Formula & Case & Method & Remark & Result \\
\hline
In-Zn-O in the amorphous phase (In:Zn at. ratio 5:1) & In atom (bonded to 6 O at 2.09 to 2.33 Å), quenched structure 3, no defects & LAK on r2SCAN geometries & such values missed their lab check, which had only other elements; a learned potential made the glass & C_Q (e²qQ/h) of ¹¹⁵In -238 MHz \\
In-Ga-O in the amorphous phase (In:Ga at. ratio 1:2) & In atom (bonded to 5 O; 3.03 Å from the defect) at an O vacancy with one H 4.3 Å away (charge +1; as H on metal; the missing O was bonded to 1 In and 2 Ga; the metals nearest to the vacant site are Ga at 1.9 Å, In at 2.0 Å, Ga at 2.3 Å, In at 2.9 Å and Ga at 3.5 Å) & LAK on r2SCAN geometries & such values missed their lab check, which had only other elements; a learned potential made the glass & C_Q (e²qQ/h) of ¹¹⁵In 301 MHz \\
amorphous phase of In-Ga-Zn-O with 10:1:1 cation stoichiometry & In atom (bonded to 5 O; to 7 O without the defect; 2.84 Å from the defect) at interstitial H (charge -1; as H on metal; nearest metals In at 1.9 Å, In at 2.1 Å, Ga at 2.3 Å, Ga at 2.6 Å and In at 2.8 Å) & r²SCAN & such values missed their lab check, which had only other elements; a learned potential made the glass; usually not the lowest form at this charge & C_Q (e²qQ/h) of ¹¹⁵In 210 MHz; EFG asymmetry parameter η 0.51 \\
In-Zn-O in the amorphous phase (In:Zn at. ratio 1:1) & In atom (bonded to 5 O at 2.07 to 2.40 Å), quenched structure 6, no defects & r2SCAN with semicore states & such values missed their lab check, which had only other elements; a learned potential made the glass & C_Q (e²qQ/h) of ¹¹⁵In 362 MHz \\